Computed values

1. V₂P₃O₁₀ (space group P2₁/m, No. 11): r²SCAN+U maximum on-site magnetic moment 1.86 μ_B, spontaneous magnetization 0.00 T, energy of the lowest non-ferromagnetic order relative to the ferromagnetic state -4 meV per magnetic atom
2. Cu₃SiO₄ (space group I4̄2m, No. 121): r²SCAN+U maximum on-site magnetic moment 0.55 μ_B, spontaneous magnetization 0.00 T, energy of the lowest non-ferromagnetic order relative to the ferromagnetic state -4 meV per magnetic atom
3. MnNi12Sb3 (space group P4/mmm): r²SCAN (remark: the magnetic order is undecided) maximum on-site magnetic moment 3.66 μ_B, spontaneous magnetization 0.39 T, magnitude of the spin polarization at the Fermi level 12 %, energy of the lowest non-ferromagnetic order relative to the ferromagnetic state 3 meV per magnetic atom
4. hcp dysprosium (space group P6₃/mmc, No. 194): r²SCAN (remark: 4f moments left out; the magnetic order is undecided) maximum on-site magnetic moment 0.35 μ_B, spontaneous magnetization 0.22 T, magnitude of the spin polarization at the Fermi level 1 %, energy of the lowest non-ferromagnetic order relative to the ferromagnetic state 1 meV per magnetic atom [experiment: ordered moment = 9.5 μB (for Dy, same in ferromagnetic and helical states, neutron diffraction), saturation magnetisation = 3.669 T (extrapolated to 0 K)]
5. AgZnB4C16N16 (space group C2/m): r²SCAN+rVV10 (remark: the magnetic order is undecided) maximum on-site magnetic moment 0.60 μ_B, spontaneous magnetization 0.02 T, energy of the lowest non-ferromagnetic order relative to the ferromagnetic state -1 meV per magnetic atom
6. MnCo₂Ga₈ (space group Cmmm, No. 65): r²SCAN (remark: the magnetic order is undecided) maximum on-site magnetic moment 2.91 μ_B, spontaneous magnetization 0.00 T, magnitude of the spin polarization at the Fermi level 0.00 %, energy of the lowest non-ferromagnetic order relative to the ferromagnetic state -2 meV per magnetic atom
7. Eu₂Co₂I (space group P6₃/mmc, No. 194): r²SCAN (remark: the magnetic order is undecided) maximum on-site magnetic moment 6.91 μ_B, spontaneous magnetization 1.06 T, magnitude of the spin polarization at the Fermi level 63 %, energy of the lowest non-ferromagnetic order relative to the ferromagnetic state -134 meV per magnetic atom
8. Mg₃V₄(PO₄)₆ (space group P1̄, No. 2): r²SCAN+U maximum on-site magnetic moment 1.51 μ_B, spontaneous magnetization 0.00 T, energy of the lowest non-ferromagnetic order relative to the ferromagnetic state -10 meV per magnetic atom